gaseous LuOF, name: fluorooxolutetium / ωB97M-V//ωB97X-D3(BJ) (remark: not checked against measurements) / vertical ionization energy 8.93 eV / adiabatic IP 8.39 eV / electron affinity at the fixed neutral geometry 1.38 eV / adiabatic EA 1.48 eV / vertical detachment energy (VDE) of the anion 1.53 eV
gaseous GaH3(NCMe), name: (acetonitrile)trihydridogallium / ωB97M-V//ωB97X-D3(BJ) (remark: not checked against measurements) / vertical ionization energy 9.75 eV / adiabatic IP 8.68 eV / adiabatic EA 0.18 eV / vertical detachment energy (VDE) of the anion 1.78 eV
gaseous WO2I, name: iododioxotungsten / r2SCAN-D4//ωB97X-D3(BJ) (remark: not checked against measurements) / vertical ionization energy 9.52 eV / adiabatic IP 9.02 eV / adiabatic EA 2.43 eV
gaseous HfCl(OH), name: chloro(hydroxo)hafnium / ωB97M-V//ωB97X-D3(BJ) (remark: not checked against measurements; the spin-orbit correction may lower a closed shell slightly too much) / vertical ionization energy 7.71 eV / adiabatic IP 7.18 eV / electron affinity at the fixed neutral geometry 0.56 eV / adiabatic EA 0.69 eV
gaseous MgBr2, name: magnesium dibromide / CCSD(T)//ωB97X-D3(BJ) / vertical ionization energy 10.85 eV
gaseous TaCl2(OH), name: dichloro(hydroxo)tantalum / CCSD(T)//ωB97X-D3(BJ) (remark: not checked against measurements; a ground state's spin is unsure) / vertical ionization energy 7.26 eV / adiabatic IP 7.18 eV / electron affinity at the fixed neutral geometry 0.69 eV / adiabatic EA 1.03 eV
gaseous MoCp(CO), name: carbonyl(cyclopentadienyl)molybdenum / PBE0-D3(BJ)//ωB97X-D3(BJ) (remark: a ground state's spin is unsure) / vertical ionization energy 6.58 eV / adiabatic IP 6.41 eV
gaseous Ga(OEt)2, name: diethoxogallium / PBE0-D3(BJ)//ωB97X-D3(BJ) (remark: not checked against measurements) / vertical ionization energy 8.05 eV / adiabatic IP 6.98 eV / electron affinity at the fixed neutral geometry 1.48 eV / adiabatic EA 2.15 eV / vertical detachment energy (VDE) of the anion 2.61 eV